crystal, case, functional, remark, result
amorphous SiO2 with 4.1 OH per 100 Å² of surface, "RuO4 adsorbed on a full inhibitor layer of butanoic acid (bound by nPrCOOH + OH* → C4H7O2* + H2O; 3.4 per nm²), A = 1.45 nm², P = 10 Pa", transition-state theory on rev-vdW-DF2//r2SCAN+rVV10, not checked against measurements; one patch of a glass that a learned potential made; the slab has a lower form; with estimated vibrations, "log10(equilibrium coverage) of the molecularly adsorbed species at 250 °C, as a fraction of sites and with reactions neglected -8.3"
non-crystalline Si3N4 with 4.3 surface NH2 and 4.3 surface NH per square nanometer, "methoxo(methyl)bis(methylcyclopentadienyl)hafnium adsorbed, A = 1.16 nm², P = 10 Pa", transition-state theory on optB88-vdW//r2SCAN+rVV10, not checked against measurements; one patch of a glass that a learned potential made; the slab has a lower form, "log10(equilibrium coverage) of the molecularly adsorbed species at 250 °C, as a fraction of sites and with reactions neglected -4.8"
clean ruthenium (0001) surface, "(1-ethyl-1,4-cyclohexadiene)(ethylbenzene)ruthenium adsorbed on a full inhibitor layer of butylphosphonic acid (bound by BuPO3H2 → PC4H10O3* + ½ H2; 5.7 per nm²), less one molecule per cell,, A = 1.57 nm², P = 10 Pa", transition-state theory on r2SCAN+rVV10, not checked against measurements; the reference layer relaxed to a lower form; with estimated vibrations, "log10(equilibrium coverage) of the molecularly adsorbed species at 250 °C, as a fraction of sites and with reactions neglected -8.5"
amorphous Al2O3 with 7.2 OH per 100 Å² of surface, "methylsilane adsorbed, A = 1.11 nm², P = 10 Pa", transition-state theory on HSE06-D3(BJ)//r2SCAN+rVV10, not checked against measurements; includes a surface proton's move; one patch of a glass that a learned potential made; the slab has a lower form, "log10(equilibrium coverage) of the molecularly adsorbed species at 250 °C, as a fraction of sites and with reactions neglected -6.2"
bare TiN(100), "MoO2Cl2 adsorbed on a full inhibitor layer of ethanol (bound by EtOH → C2H5O* + ½ H2; 6.7 per nm²), 1.78 nm² cell, gas at 10 Pa", transition-state theory on r2SCAN+rVV10, "not checked against measurements; its electronic state is in doubt; the adsorbed precursor is ionized, so this holds only at about one per cell; with estimated vibrations", "log10(equilibrium coverage) of the molecularly adsorbed species at 400 °C, as a fraction of sites and with reactions neglected -8.3"
clean tungsten (110) surface, "tetrakis(tert-butoxo)hafnium adsorbed on a full inhibitor layer of trimethoxy(propyl)silane (bound by Si(nPr)(OMe)3 → SiC5H13O2* + CH2O* + ½ H2; 2.0 per nm²), A = 1.48 nm², P = 10 Pa", transition-state theory on rev-vdW-DF2//r2SCAN+rVV10, not checked against measurements; with estimated vibrations, "log10(equilibrium coverage) of the molecularly adsorbed species at 250 °C, as a fraction of sites and with reactions neglected -9.2"
clean molybdenum (110) surface, "MoCl5 adsorbed on a full inhibitor layer of trichloro(propyl)silane (bound by Si(nPr)Cl3 → SiC3H7* + 3 Cl*; 2.0 per nm²), less one molecule per cell,, A = 1.54 nm², P = 10 Pa", transition-state theory on rev-vdW-DF2//r2SCAN+rVV10, "not checked against measurements; its electronic state is in doubt; the inhibitors move aside, over an unknown barrier; the reference layer relaxed to a lower form; with estimated vibrations", "log10(equilibrium coverage) of the molecularly adsorbed species at 400 °C, as a fraction of sites and with reactions neglected 0.0"
clean copper (111) surface, "bis(ethylcyclopentadienyl)ruthenium adsorbed on a full inhibitor layer of acetic acid (bound by AcOH → C2H3O2* + ½ H2; 6.7 per nm²), less one molecule per cell,, A = 1.48 nm², P = 10 Pa", transition-state theory on rev-vdW-DF2//r2SCAN+rVV10, not checked against measurements; with estimated vibrations, "log10(equilibrium coverage) of the molecularly adsorbed species at 250 °C, as a fraction of sites and with reactions neglected -9.5"
amorphous HfO2 with 6.7 OH per 100 Å² of surface, "H2 adsorbed on a full inhibitor layer of acetylacetone (enol) (bound by Hacac + OH* → C5H7O2* + H2O; 3.3 per nm²), A = 1.19 nm², P = 10 Pa", transition-state theory on HSE06-D3(BJ)//r2SCAN+rVV10, r2SCAN+rVV10 missed its lab check on layers' densities and losses; one patch of a glass that a learned potential made, "log10(equilibrium coverage) of the molecularly adsorbed species at 250 °C, as a fraction of sites and with reactions neglected -8.0"